Formula	System	Functional	Remark	Standard free energy change ΔG° at 25 °C [kJ/mol]
the aqueous conversion of [Ce(C6H4O2)(OH)(H2O)4] (distorted pentagonal bipyramidal, doublet, ligand bound by 2 phenolic O) to [Ce(C6H4O2)(OH)(H2O)2] (trigonal bipyramidal, doublet, ligand bound by 2 phenolic O)	balanced by liquid water; ligand, in any protonation state: catecholate	ωB97M-V/SMD//B3LYP-D4 with no outer waters	not checked against measurements	-2.2
aqueous conversion of [Cu(H2O)4]⁺ (tetrahedral, singlet) to [Cu(H2O)3]⁺ (T-shaped, singlet)	balancing H2O in the liquid state	r²SCAN-D4/SMD//B3LYP-D4 with no outer waters	not checked against measurements	-4.4
aqueous conversion of [Cu(C6H12NO4)(H2O)] (roughly tetrahedral, singlet, ligand bound by 1 alcohol OH, 1 amine N and 1 carboxyl O, protonated at alcohol O and coordinated alcohol O) to [Cu(C6H12NO4)] (seesaw, singlet, ligand bound by 2 alcohol OH, 1 amine N and 1 carboxyl O, protonated at coordinated alcohol O ×2)	balanced by liquid water; ligand, in any protonation state: bicinate	PBE0-D3(BJ)/SMD//B3LYP-D4 with no outer waters	not checked against measurements	17.6
the aqueous conversion of [Cu(CHO2)(H2O)5]⁺ (octahedral, doublet, ligand bound by 1 carboxyl O) to [Cu(CHO2)(H2O)3]⁺ (square planar, doublet, ligand bound by 1 carboxyl O)	balanced by liquid water; ligand, in any protonation state: formate	PBE0-D3(BJ)/SMD//B3LYP-D4 with no outer waters	not checked against measurements	7.7
aqueous conversion of [Cu(CH5N)(H2O)3]⁺ (roughly seesaw, singlet, ligand bound by 1 amine N) to [Cu(CH5N)(H2O)]⁺ (linear, singlet, ligand bound by 1 amine N)	balanced by liquid water; ligand, in any protonation state: methylamine	r²SCAN-D4/SMD//B3LYP-D4 with no outer waters	not checked against measurements	-7.1
aqueous conversion of [NiF3(H2O)3]⁻ (octahedral, triplet) to [NiF3(H2O)2]⁻ (square pyramidal, triplet)	balancing H2O in the liquid state	LC-ωPBE-D3(BJ)/SMD//B3LYP-D4 with no outer waters	not checked against measurements	-0.5
the aqueous conversion of [In(HS)(H2O)5]²⁺ (distorted octahedral, singlet) to [In(HS)(H2O)6]²⁺ (pentagonal bipyramidal, singlet)	balanced by liquid water; ligand, in any protonation state: sulfide	PBE0-D3(BJ)/SMD//B3LYP-D4 with no outer waters	not checked against measurements	21.4
the aqueous conversion of [Fe(C6H4O2)2(H2O)2]⁻ (octahedral, sextet, ligand bound by 4 phenolic O) to [Fe(C6H4O2)(C6H5O2)(OH)(H2O)]⁻ (trigonal bipyramidal, sextet, ligand bound by 3 phenolic O, protonated at phenolic O)	balanced by liquid water; ligand, in any protonation state: catecholate	ωB97M-V/SMD//B3LYP-D4 with 12 explicit outer waters and a learned potential's vibrations	not checked against measurements; unsure by about 10 kJ/mol	29.0
aqueous conversion of [Sc(NO3)(H2O)5]²⁺ (pentagonal bipyramidal, singlet, ligand bound by 2 O) to [Sc(NO3)(H2O)6]²⁺ (square antiprismatic, singlet, ligand bound by 2 O)	balanced by liquid water; ligand, in any protonation state: nitrate	PBE0-D3(BJ)/SMD//B3LYP-D4 with no outer waters	not checked against measurements	17.8
the aqueous conversion of [VOF3(H2O)]⁻ (distorted trigonal bipyramidal, doublet) to [VOF3(H2O)2]⁻ (octahedral, doublet)	balanced by liquid water	LC-ωPBE-D3(BJ)/SMD//B3LYP-D4 with no outer waters	not checked against measurements	16.9
aqueous conversion of [NbO(OH)4(H2O)]⁻ (distorted octahedral, singlet) to [NbO(OH)4]⁻ (square pyramidal, singlet)	balancing H2O in the liquid state	ωB97M-V/SMD//B3LYP-D4 with no outer waters	not checked against measurements	-2.8
aqueous conversion of [Pb(NH2OH)(OH)(H2O)4]⁺ (distorted pentagonal pyramidal, singlet, ligand bound by 1 amine N, protonated at O on N) to [Pb(NH2OH)(OH)(H2O)]⁺ (trigonal pyramidal, singlet, ligand bound by 1 amine N, protonated at O on N)	balanced by liquid water; ligand, in any protonation state: hydroxylamine	r²SCAN-D4/SMD//B3LYP-D4 with no outer waters	not checked against measurements	-19.2
aqueous conversion of [In(C3H11N2)(OH)(H2O)4]³⁺ (octahedral, singlet, ligand bound by 1 amine N, protonated at amine N) to [In(C3H10N2)(H2O)4]³⁺ (octahedral, singlet, ligand bound by 2 amine N)	balanced by liquid water; ligand, in any protonation state: 1,3-diaminopropane	PBE0-D3(BJ)/SMD//B3LYP-D4 with no outer waters	not checked against measurements	-11.5
aqueous conversion of [Cu(C4H4NO2)(H2O)] (linear, singlet, ligand bound by 1 amide N) to [Cu(C4H4NO2)(H2O)2] (T-shaped, singlet, ligand bound by 1 amide N)	balanced by liquid water; ligand, in any protonation state: succinimidate	ωB97M-V/SMD//B3LYP-D4 with no outer waters	not checked against measurements	4.6
the aqueous conversion of [WO2(C2H4NO2)(OH)(H2O)] (distorted octahedral, singlet, ligand bound by 1 amine N and 1 carboxyl O) to [WO2(C2H5NO2)(OH)2] (trigonal bipyramidal, singlet, ligand bound by 1 carboxyl O, protonated at amine N)	balanced by liquid water; ligand, in any protonation state: glycinate	LC-ωPBE-D3(BJ)/SMD//B3LYP-D4 with no outer waters	not checked against measurements	3.0
aqueous conversion of [ZnBr(H2O)5]⁺ (octahedral, singlet) to [ZnBr(H2O)3]⁺ (tetrahedral, singlet)	balancing H2O in the liquid state	LC-ωPBE-D3(BJ)/SMD//B3LYP-D4 with no outer waters	not checked against measurements	-10.0
the aqueous conversion of [Zr(OH)4(H2O)2] (distorted octahedral, singlet) to [Zr(OH)4(H2O)] (trigonal bipyramidal, singlet)	balanced by liquid water	PBE0-D3(BJ)/SMD//B3LYP-D4 with no outer waters	not checked against measurements	0.7
aqueous conversion of [Hf(NO3)(OH)3(H2O)3] (capped octahedral, singlet, ligand bound by 1 O) to [Hf(NO3)(OH)3(H2O)] (octahedral, singlet, ligand bound by 2 O)	balanced by liquid water; ligand, in any protonation state: nitrate	r²SCAN-D4/SMD//B3LYP-D4 with no outer waters	not checked against measurements	-13.5
the aqueous conversion of [Cu(SO4)(OH)(H2O)3]⁻ (square pyramidal, doublet, ligand bound by 1 sulfuryl O) to [Cu(SO4)(OH)(H2O)2]⁻ (square planar, doublet, ligand bound by 1 sulfuryl O)	balanced by liquid water; ligand, in any protonation state: sulfate	ωB97M-V/SMD//B3LYP-D4 with no outer waters	not checked against measurements	5.6
aqueous conversion of [Co(C3H4N2)2(H2O)4]²⁺ (octahedral, quartet, ligand bound by 2 ring N, protonated at ring N ×2) to [Co(C3H4N2)2(H2O)2]²⁺ (tetrahedral, quartet, ligand bound by 2 ring N, protonated at ring N ×2)	balanced by liquid water; ligand, in any protonation state: imidazole	LC-ωPBE-D3(BJ)/SMD//B3LYP-D4 with no outer waters	not checked against measurements	9.6
aqueous conversion of [CoCl4(H2O)2]⁻ (octahedral, singlet) to [CoCl4]⁻ (tetrahedral, quintet)	balancing H2O in the liquid state	r²SCAN-D4/SMD//B3LYP-D4 with no outer waters	not checked against measurements; a closed shell was kept, though an open one is lower; a structure keeps a stray imaginary mode	-49.6
aqueous conversion of [Ag(SO4)(H2O)3]⁻ (distorted tetrahedral, singlet, ligand bound by 1 sulfuryl O) to [Ag(SO4)(H2O)2]⁻ (T-shaped, singlet, ligand bound by 1 sulfuryl O)	balanced by liquid water; ligand, in any protonation state: sulfate	LC-ωPBE-D3(BJ)/SMD//B3LYP-D4 with no outer waters	not checked against measurements; a structure keeps a stray imaginary mode	-3.7
aqueous conversion of [Pb(HPO4)(H2O)3] (distorted pyramidal, with the ion at the apex, singlet, ligand bound by 1 phosphoryl O, protonated at phosphoryl O) to [Pb(HPO4)(H2O)4] (square pyramidal, singlet, ligand bound by 1 phosphoryl O, protonated at phosphoryl O)	balanced by liquid water; ligand, in any protonation state: phosphate	LC-ωPBE-D3(BJ)/SMD//B3LYP-D4 with no outer waters	not checked against measurements	14.6
aqueous conversion of [Pb(NH3)4(H2O)]²⁺ (roughly square pyramidal, singlet) to [Pb(NH3)4]²⁺ (seesaw, singlet)	balancing H2O in the liquid state	PBE0-D3(BJ)/SMD//B3LYP-D4 with no outer waters	not checked against measurements	-7.2
the aqueous conversion of [Ti(H3SiO4)(OH)3(H2O)2] (distorted octahedral, singlet, ligand bound by 1 O, protonated at O ×3) to [Ti(H3SiO4)(OH)3] (tetrahedral, singlet, ligand bound by 1 O, protonated at O ×3)	balanced by liquid water; ligand, in any protonation state: silicate	LC-ωPBE-D3(BJ)/SMD//B3LYP-D4 with no outer waters	not checked against measurements	-15.9
the aqueous conversion of [NbOCl2(OH)2(H2O)]⁻ (distorted octahedral, singlet) to [NbOCl2(OH)2]⁻ (square pyramidal, singlet)	balanced by liquid water	ωB97M-V/SMD//B3LYP-D4 with no outer waters	not checked against measurements	8.2
aqueous conversion of [Zn(CH3S)(H2O)4]⁺ (distorted trigonal bipyramidal, singlet, ligand bound by 1 thiol S) to [Zn(CH3S)(H2O)3]⁺ (tetrahedral, singlet, ligand bound by 1 thiol S)	balanced by liquid water; ligand, in any protonation state: methanethiolate	ωB97M-V/SMD//B3LYP-D4 with no outer waters	not checked against measurements	-4.3
aqueous conversion of [Zr(C3H4O3)(OH)2(H2O)3] (capped trigonal prismatic, singlet, ligand bound by 1 alcohol O and 1 carboxyl O) to [Zr(C3H5O3)(OH)3(H2O)2] (capped trigonal prismatic, singlet, ligand bound by 1 alcohol OH and 1 carboxyl O, protonated at coordinated alcohol O)	balanced by liquid water; ligand, in any protonation state: L-lactate	ωB97M-V/SMD//B3LYP-D4 with 12 explicit outer waters and a learned potential's vibrations	not checked against measurements; unsure by about 10 kJ/mol	30.0
aqueous conversion of [MoO2(C2H3O3)(OH)(H2O)] (distorted octahedral, singlet, ligand bound by 1 alcohol OH and 1 carboxyl O, protonated at coordinated alcohol O) to [MoO2(C2H3O3)(OH)] (trigonal bipyramidal, singlet, ligand bound by 1 alcohol O and 1 carboxyl O, protonated at carboxyl O)	balanced by liquid water; ligand, in any protonation state: glycolate	r²SCAN-D4/SMD//B3LYP-D4 with no outer waters	not checked against measurements	-0.4
aqueous conversion of [In(C3H6NO2)(H2O)4]²⁺ (octahedral, singlet, ligand bound by 1 amine N and 1 carboxyl O) to [In(C3H7NO2)(OH)(H2O)4]²⁺ (octahedral, singlet, ligand bound by 1 carboxyl O, protonated at amine N)	balanced by liquid water; ligand, in any protonation state: L-alaninate	LC-ωPBE-D3(BJ)/SMD//B3LYP-D4 with no outer waters	not checked against measurements	9.7
aqueous conversion of [Ce(SO4)2(H2O)6]⁻ (tricapped trigonal prismatic, doublet, ligand bound by 3 sulfuryl O) to [Ce(SO4)2(H2O)7]⁻ (capped square antiprismatic, doublet, ligand bound by 2 sulfuryl O)	balanced by liquid water; ligand, in any protonation state: sulfate	LC-ωPBE-D3(BJ)/SMD//B3LYP-D4 with no outer waters	not checked against measurements	19.5
aqueous conversion of [NiF2(OH)(H2O)3]⁻ (distorted octahedral, triplet) to [NiF2(OH)(H2O)]⁻ (tetrahedral, triplet)	balancing H2O in the liquid state	PBE0-D3(BJ)/SMD//B3LYP-D4 with no outer waters	not checked against measurements	3.7